With r2SCAN, we obtain for a V2AlC/AlSb (001) Schottky contact an interface energy per unit area of 1.29 J/m².

Calculations on P-4m2 InGaSb2(112) [zincblende (110)] on Ia-3 Gd2O3(110) with r2SCAN+rVV10 yield a W_sep of 0.55 J/m², a shortest nearest-neighbour distance across the interface of 2.12 Å and an interfacial dipole of 1.18 eV.

Calculations on an Er5Si3/InGaAs2 (001) Schottky contact with r2SCAN yield an interface energy per unit area of -0.87 J/m².

Calculations on ScPd3 (100) [Pm-3m]/CuSbS2 (001) [Pnma] with r2SCAN+rVV10 with HSE06 band edges (remark: this method failed a lab check: a barrier's change between two metals on one substrate) yield an n-type Schottky barrier of 0.75 eV and a p-type Schottky barrier of 0.89 eV.

Calculations on a Sc5Si3/4H-SiC (000-1) Schottky contact with r2SCAN with HSE06 band edges (remark: this method failed its lab check) yield an n-type Schottky barrier of 1.17 eV and a p-type Schottky barrier of 1.96 eV.

Calculations on Ti2AlC (0001) [P63/mmc] deposited on Zn3P2 (101) [P42/nmc] with r2SCAN+rVV10 (remark: this method failed a lab check: work of separation) yield a W_sep of 2.92 J/m².

With r2SCAN+rVV10 with HSE06 band edges, we obtain for PtSi (011) [Pnma]/Ta2O5 (100) [C2/c] (remark: this method failed a lab check: a barrier's change between two metals on one substrate) an n-type Schottky barrier of 0.37 eV and a p-type Schottky barrier of 4.32 eV.

With r2SCAN+rVV10, we obtain for monolayer PtSe2 on As(0001) an unrelaxed work of adhesion of 0.346 J/m², an equilibrium interlayer distance deq of 2.824 Å, a WF of the contact of 4.292 eV and a vacuum level (VL) shift due to the added sheet of 0.224 eV.

Calculations on Ag(111) on TiSi-ended Ti5Si3(10−11) (Mn5Si3 structure) with r2SCAN+rVV10 yield a W_sep of 2.34 J/m², a work of adhesion (lesser of the work of separation and twice the metal surface energy) of 2.34 J/m², an equilibrium contact angle of 27 deg and an interlayer distance at the interface of 1.37 Å.

Calculations on a GeI2/MoS2 van der Waals heterostructure with HSE06 with r2SCAN's spin-orbit shift yield a calculated bandgap of MoS2 of 2.074 eV and a calculated bandgap of GeI2 of 2.665 eV.

With r2SCAN+rVV10, we obtain for YN (100) [Fm-3m] deposited on CdS (11-20) [P63mc] a W_sep of 0.71 J/m², a shortest nearest-neighbour distance across the interface of 2.36 Å and an interfacial dipole of -1.96 eV.

Calculations on the crystalline Pt3Hf/a-HfSiO4 interface, interfacial oxygen 7 nm⁻² with r2SCAN (remark: a learned potential made the glass; this method failed its lab check) yield an EWF of 5.793 eV.

With r2SCAN+rVV10, we obtain for HfZrO4 (001) [P-1] deposited on TaC (100) [Fm-3m] (remark: an idealized interface; this method failed its lab check) a high-frequency (clamped-ion) inverse interface capacitance of -0.2 m²/F and a frozen-ion interfacial contribution to the equivalent oxide thickness of -0.1 Å.

Calculations on MoSi2 on Si(110), with segregated Ca with r2SCAN yield an interface energy per unit area of 1.45 J/m².

With r2SCAN with HSE06 band edges, we obtain for the Tc3Co/a-HfO2 interface (remark: a learned potential made the glass; doubtful) a p-type Schottky barrier of 3.717 eV.

Calculations on InAs (100) [F-43m] on a GaSb (100) [F-43m] substrate, lattice match 2 with HSE06 yield a band offset VBM(InAs) − VBM(GaSb) of -0.60 eV. Measurements on the interface of GaSb with InAs find a valence band offset of 0.51 eV (GaSb's edge is the higher).

Calculations on an AuCu3/ZnSe (001) Schottky contact with r2SCAN with HSE06 band edges (remark: this method failed its lab check) yield an n-type Schottky barrier of 1.13 eV and a p-type Schottky barrier of 1.16 eV.

With r2SCAN+rVV10 with HSE06 band edges, we obtain for CuI (110) [F-43m] on an InAs (110) [F-43m] substrate, lattice match 2 (remark: this method missed its lab check) a band offset VBM(CuI) − VBM(InAs) of -0.09 eV and a band offset CBM(CuI) − CBM(InAs) of 2.17 eV.

With r2SCAN+rVV10, we obtain for NbGa3 (001) [I4/mmm] deposited on Co (100) [Fm-3m] a W_sep of 3.61 J/m², a shortest nearest-neighbour distance across the interface of 2.39 Å and a Φ(NbGa3) − Φ(Co) of -0.05 eV.

Calculations on Si2CN4 (100) [Aea2] deposited on Au (111) [Fm-3m] with r2SCAN+rVV10 (remark: this method missed its lab check) yield an ion-clamped dielectric constant of the film perpendicular to its plane of 2.90.

Calculations on the crystalline WC/a-HfO2 interface, interfacial oxygen 7 nm⁻² with r2SCAN with HSE06 band edges (remark: a learned potential made the glass; doubtful) yield a p-type Schottky barrier of 3.604 eV.

With r2SCAN+rVV10, we obtain for the interface between CuPd (110) and BaO-terminated cubic perovskite-type BaSnO3 (001) (remark: this method failed a lab check: a work of adhesion's change between two substrates) a W_sep of 0.86 J/m², a work of adhesion (lesser of the work of separation and twice the metal surface energy) of 0.86 J/m² and an equilibrium contact angle of 124 deg.

Calculations on Bi2S3 (100) [Pnma] deposited on HgCdTe2 (100) [P-4m2] [zincblende (110)] with r2SCAN+rVV10 yield a W_sep of 0.23 J/m², a shortest nearest-neighbour distance across the interface of 2.69 Å and an interfacial dipole of -0.04 eV.

Calculations on the interface between Pt (111) and X2 oxyorthosilicate-type Y2SiO5 (001) with r2SCAN+rVV10 (remark: this method failed a lab check: a work of adhesion's change between two substrates) yield a W_sep of 1.13 J/m², a work of adhesion (lesser of the work of separation and twice the metal surface energy) of 1.13 J/m² and an equilibrium contact angle of 118 deg.